DFT results

1. tetragonal HfSiTe [P4/nmm], +3% strain along [110], no Poisson relaxation: PBE+D3(BJ) average nearest-neighbor distance ⟨dNN⟩ 2.746 angstrom, smallest first-neighbour distance of tellurium 2.886 angstrom, maximum distance from Te to its first-shell neighbors 2.955 angstrom
2. trigonal ordered GaSe₀.₇₅S₀.₂₅ [P3m1], under biaxial strain of -1.2% in the (0001) plane: PBE+D3(BJ) lattice parameter along the a axis 3.684 angstrom, lattice parameter c 15.84 angstrom, mass density 4.887 g/cm3, average nearest-neighbor distance ⟨dNN⟩ 2.427 angstrom, smallest first-neighbour distance of gallium 2.370 angstrom, maximum distance from Ga to its first-shell neighbors 2.452 angstrom
3. orthorhombic ordered Sn₀.₅Ge₀.₅Te₂ [Cmc2₁]: rev-vdW-DF2 N(E) within ~0.4 eV of EF 0.450 states/eV per atom
4. monoclinic SnHgSeTe [Pm], under biaxial strain of +1.6% in the (100) plane: rVV10 elastic strain energy 2.207 meV per atom, mean biaxial stress (tension positive) 0.762 GPa
5. tetragonal barium strontium niobium oxide Ba₂SrNb₃O₉ [P4/mmm]: SevenNet-l3i5 (machine-learned potential) GH 74.35 GPa, Young's modulus (Voigt–Reuss–Hill average) 194.3 GPa, ν (Hill average) 0.307, polycrystalline P-wave velocity 6.584 km s⁻¹, polycrystalline transverse sound velocity 3.476 km s⁻¹, Debye temperature from elastic constants 478.6 K
6. rhombohedral CdB₂ZrO₆ [R3̄], under biaxial strain of -1% in the (0001) plane: DFT (PBE) calculated smallest direct gap 4.293 eV
7. CaCu5 [P6/mmm], +0.5% biaxial strain in the (11-20) plane: DFT (PBEsol) (remark: doubtful) relative change in the (112̄0) interplanar spacing -0.507 %
8. rhombohedral barium mercury fluoride BaHgF₄ [R3̄m]: GW (G₀W₀@PBE) calculated electronic band gap 4.33 eV
9. trigonal cobalt nickel silicide CoNiSi [P3m1]: DFT (PBE) volume per atom 10.9 Å^3/atom
10. tetragonal lithium gallium oxide LiGaO₂ [P4/mmm]: DFT (PBEsol) relative total energy (R3̄m phase taken as zero) 175.4 meV per atom
11. hcp Pd [P63/mmc], +4.5% shear strain between [1-100] and [0001]: MEAM (force field) elastic strain energy 3.721 meV per atom, τ 1.784 GPa
12. hexagonal BaZrSe₃ [P6₃/mmc]: DFT (PBE) volume per atom 29.0 Å^3/atom
13. Ti6CN5 [C2/m], +2% biaxial strain in the (100) plane: DFT (r2SCAN) maximum distance from N to its first-shell neighbors 2.206 angstrom, relative change in the (100) interplanar spacing -1.151 %
14. trigonal hafnium tungsten nitride HfWN₂ [P3m1]: PET-OMat-S (machine-learned potential) elastic constant C44 24.68 GPa, ν (Hill average) 0.420, polycrystalline P-wave velocity 4.594 km s⁻¹, polycrystalline transverse sound velocity 1.703 km s⁻¹, Debye temperature from elastic constants 242.0 K
15. monoclinic NbW₃S₇Se [Pm], under biaxial strain of +2% in the (001) plane: DFT (LDA) (remark: doubtful: the average over energy may be far from the value at the Fermi level itself, and can even change the other way) N(E) within ~0.4 eV of EF 0.228 states/eV per atom
16. SiO2 [P6222], +0.75% uniaxial strain along [1-100]: HSE06@PBE calculated electronic band gap 7.44 eV [lab value: unstrained SiO2 (phase not stated): band gap = 9.0 eV (indirect)]
17. GaAlN2 [P3m1], +1% biaxial strain in the (0001) plane, other dimensions held: DFT (PBE) hole conductivity effective mass (directional harmonic mean) 0.996 m₀
18. orthorhombic Ti-Ta-Nb-Ru compound TiTaNbRu₃ [Amm2], ε_biax = -3.6% in the (010) plane, all other strains zero: DFT (LDA) calculated electronic band gap 0.00 eV
19. hexagonal bismuth gallium indium oxide Bi₂GaInO₆ [P6̄m2]: DFT (PBE) heat of formation -1.25 eV/atom
20. orthorhombic Cu₃VSe₂S₂ [Cmm2], under biaxial strain of +2.4% in the (010) plane: DFT (PBE) volume per atom 21.9 Å^3/atom
21. rhombohedral CdRuPSb [R3m]: DFT (PBE) N(E) within ~0.2 eV of EF 0.528 states/eV per atom, ⟨vF⟩ 6.302 10⁵ m/s
22. Sr4RhTaO8 [C2/m]: DFT (r2SCAN) (remark: doubtful) hole conductivity effective mass (directional harmonic mean) 1.979 m₀
23. monoclinic magnesium vanadium oxide MgV₂O₆ [C2/m], at 8 GPa: DFT (PBEsol) lowest zone-centre optic mode frequency (negative when imaginary) 179.8 cm-1, one-third of the trace of the high-frequency dielectric tensor 5.801, static refractive index n(0) averaged over directions 2.409
24. cubic rubidium rhenium oxide RbRe₂O₆ [Fd3̄m]: DFT (LDA) (remark: doubtful: it includes the strain energy of another functional's geometry) heat of formation -1.96 eV/atom
25. tetragonal cesium lead tin chloride Cs₂PbSnCl₆ [P4/mmm]: DFT (PBEsol) lowest zone-centre optic mode frequency (negative when imaginary) -59.08 cm-1
26. monoclinic silver copper sulfide AgCuS₂ [P2₁/c], ε_biax = +1.5% in the (001) plane, all other strains zero: PET-OMat-S (machine-learned potential) (remark: doubtful: it relaxed to a cell whose proportions differ from the given one's by over 8%) elastic strain energy 3.048 meV per atom, mean biaxial stress (tension positive) 1.672 GPa
27. Mg2HfTiO6 [Pmm2]: RPBE CBM effective mass 0.50 m₀
28. Ta [Im-3m]: optB86b-vdW bulk modulus B0 204 GPa [lab value: bulk modulus = 200 GPa (298 K, isothermal)]
29. orthorhombic ordered Ge₀.₃₇₅Si₀.₆₂₅ [Pmm2], under biaxial strain of +1% in the (001) plane: DFT (PBEsol) (remark: without LO-TO splitting) highest phonon wavenumber at q = 0 (without LO–TO splitting) 480 cm-1
30. B2 W₀.₅Mo₀.₅ [Pm3̄m]: DFT (LDA) N(E) within ~0.2 eV of EF 0.533 states/eV per atom, relative total energy (Cmmm phase taken as zero) -8.02 meV per atom
31. monoclinic yttrium tantalum niobium oxide Y₂TaNbO₈ [C2], ε_[100] = +2.4%, uniaxial: DFT (PBE) calculated electronic band gap 3.68 eV
32. tetragonal potassium cadmium antimonide KCdSb [P4/nmm], ε_biax = +3% in the (001) plane, all other strains zero: DFT (PBEsol) (remark: doubtful) elastic strain energy 9.561 meV per atom